Computed values

formula, space group, functional, result, experiment
Zr2ZnN, P63/mmc, r2SCAN+rVV10, mass density 6.73 g/cm3; E_hull (compound itself excluded from the hull) 119 meV/atom; crystal binding energy relative to isolated atoms 5.71 eV atom⁻¹; density of states at the Fermi level 0.39 per eV per atom, -
NaCrTcO4, Pm, r2SCAN+U, mass density 4.63 g/cm3; E_hull (compound itself excluded from the hull) 17 meV/atom, -
KBi, P21/c, r²SCAN, mass density 4.97 g/cm3; E_hull (compound itself excluded from the hull) -28 meV/atom; crystal binding energy relative to isolated atoms 2.06 eV atom⁻¹, -
ordered Rb0.5K1.5MnF6, P-4m2, r2SCAN+U, mass density 3.24 g/cm3; E_hull (compound itself excluded from the hull) 6 meV/atom, -
MnCr2VO8, Imm2, r2SCAN+U, mass density 4.89 g/cm3; E_hull (compound itself excluded from the hull) 32 meV/atom; density of states at the Fermi level 0.10 per eV per atom, -
CsMn2AsS, I4mm, r2SCAN+rVV10, mass density 4.68 g/cm3; E_hull (compound itself excluded from the hull) -35 meV/atom; crystal binding energy relative to isolated atoms 3.74 eV atom⁻¹, -
AgTaCl7, C2/m, r2SCAN+rVV10, mass density 3.80 g/cm3; E_hull (compound itself excluded from the hull) 23 meV/atom; crystal binding energy relative to isolated atoms 3.57 eV atom⁻¹, -
rubidium manganese bromide (RbMnBr3), P63/mmc, r2SCAN+U+rVV10, mass density 4.10 g/cm3; E_hull (compound itself excluded from the hull) -15 meV/atom, "density 3.98 g/cm³ (CsNiCl3 type, 298 K, pycnometry)"
Na4ScO2F3, P63mc, r²SCAN, mass density 3.16 g/cm3; E_hull (compound itself excluded from the hull) 12 meV/atom; crystal binding energy relative to isolated atoms 4.67 eV atom⁻¹, -
CrRhP, P-62m, GGA-PBE, mass density 7.71 g/cm3; E_hull (compound itself excluded from the hull) 59 meV/atom; crystal binding energy relative to isolated atoms 4.98 eV atom⁻¹; density of states at the Fermi level 0.65 per eV per atom, -
CsBe2F5, P321, GGA-PBE, mass density 2.96 g/cm3; crystal binding energy relative to isolated atoms 4.95 eV atom⁻¹, -
NaPrMn2O6, R32, r²SCAN, mass density 5.89 g/cm3; E_hull (compound itself excluded from the hull) 5 meV/atom, -
GdBi2O4Br, P4/mmm, r2SCAN+rVV10, mass density 8.60 g/cm3; E_hull (compound itself excluded from the hull) -90 meV/atom; crystal binding energy relative to isolated atoms 4.98 eV atom⁻¹, -
MnCr2O5, C2/c, r2SCAN+U, mass density 5.07 g/cm3; E_hull (compound itself excluded from the hull) 35 meV/atom, -
Lu2NbO5(OH), P1, r²SCAN, mass density 7.43 g/cm3; E_hull (compound itself excluded from the hull) 45 meV/atom; crystal binding energy relative to isolated atoms 6.59 eV atom⁻¹, -
Li2MnS2, Ibam, r²SCAN, mass density 2.53 g/cm3; E_hull (compound itself excluded from the hull) 63 meV/atom; crystal binding energy relative to isolated atoms 3.75 eV atom⁻¹, -